Calculated properties

HfTa$_2$C$_3$ (C2/m), point defect O$_\text{C}$ (site 1 of 2), 1 of 15 replaced by DFT (r2SCAN) -> substitution energy E$_{sub}$ -2.74 eV
Li2TaNbO6 (Amm2), Bi substituting for Ta, 1 in 4 by DFT-PBE -> substitution energy E$_{sub}$ 8.29 eV